DFT results

crystal & symmetry & system & theory & remark & conduction-band effective mass [mₑ] & experiment \\
\hline
ordered HfSn₀.₅Ge₀.₅O₄ & Cmmm & - & hybrid DFT (HSE06) & - & 0.36 & - \\
TiRhCuSn & F-43m & - & hybrid DFT (HSE06) & doubtful: the gap is so narrow that the bands may be inverted & 1.17 & - \\
C₇H₁₁NO₄ & P2₁ & under 1 GPa & r2SCAN+rVV10 & doubtful & 3.61 & - \\
HP1-SiS₂ & - & under +1.2% shear between [010] and [100] & HSE06+D3 & - & 0.64 & - \\
InAl5Sb6 & Pm & -0.5% biaxial strain in the (001) plane & DFT (LDA) & doubtful: the result may have an error that comes from the set-up or the analysis & 0.15 & - \\
RbAgF₆ & R-3 & - & DFT-PBEsol & doubtful: two programs disagree under PBEsol & 4.91 & - \\
C7H4NiO2S7 & C2/c & at 4 GPa & optB88-vdW+U & doubtful: the gap is so narrow that the bands may be inverted & 1.98 & - \\
BaInAlF₆ & P312 & - & rMS-RPBEl & doubtful: it relaxed to a cell whose proportions differ from the given one's by over 8% & 1.09 & - \\
C₈H₂₀Cl₄Se₂Sn & P2₁/c & under 0.5 GPa & r2SCAN+D3(BJ)-ATM & - & 1.76 & - \\
SrMg₂P₂O₈ & P-3 & - & mBJ & - & 0.57 & - \\
CFN & Pmmn & under 1.5 GPa & HSE06+D3 & - & 0.67 & - \\
ZnY₂GeN₄ & I-42m & - & DFT-PBEsol & - & 0.23 & - \\
O1-NiO₂ & P-3m1 & -1.6% uniaxial deformation along [1-100] & MGGAC & doubtful & 0.92 & - \\
LiPbBr₃ & Pm-3m & - & WC & doubtful & 0.57 & - \\
LuBr₃ & P6₃/m & - & DFT-PBEsol & - & 0.96 & - \\
YAgMo₂O₈ & P-3m1 & - & DFT (r2SCAN) & doubtful: two programs disagree under PBEsol & 2.21 & - \\
hexagonal WO₃ & P6/mmm & +2% biaxial strain parallel to (11-20), zero out-of-plane strain & DFT (r2SCAN) & - & 0.28 & unstrained WO3 (P21/c): electron mass 0.9 m_e (298 K, approximate value) \\
SrS₃ & Aea2 & +2.4% biaxial strain parallel to (001) & GLLB-SC & - & 0.87 & - \\
MgHg₂Zn₃Te₆ & Pmm2 & under 4 GPa & hybrid DFT (HSE06) & - & 0.11 & - \\
IBr₃ & P-1 & under 1 GPa & r2SCAN+D3(BJ) & doubtful & 0.33 & - \\
LiTaIrAl & F-43m & - & DFT-PBEsol & - & 0.32 & - \\
Nb₂O₅ & P-1 & - & r2SCAN+rVV10 & - & 1.07 & Nb2O5 (α): electron mass 4 m_e (oxygen-deficient, n-type, Seebeck effect) \\
C₁₀H₁₀Cl₂CdN₆O₂ & P-1 & - & TASK & doubtful & 6.14 & - \\
MgZn₂InGaO₆ & Pm & +1% biaxial strain parallel to (001) & DFT-PBEsol & - & 0.19 & - \\
Li₃AgI₄ & Pc & - & PBEsol+D3(BJ) & - & 0.31 & - \\
CsLi₂I₃ & P-4m2 & - & hybrid DFT (HSE06) & - & 0.32 & - \\
CsRb2Ag3As2 & R-3m & -4.5% biaxial strain in the (0001) plane & TASK & - & 0.31 & - \\
Na₂Cr₂O₇ & C2/m & - & DFT-PBEsol & doubtful & 3.68 & - \\
Al₃PO₇ & R3m & - & PBEsol+D3(BJ) & - & 0.43 & - \\
delafossite ScCuO₂ & R-3m & +1.5% biaxial strain parallel to (0001) & r2SCAN-L & - & 0.75 & - \\
KBaAs & P-62m & using the KBaSb cell parameters & DFT-PBEsol & - & 0.10 & - \\
CaCdPH & P63mc & -2% biaxial strain in the (0001) plane & DFT (r2SCAN) & - & 0.47 & - \\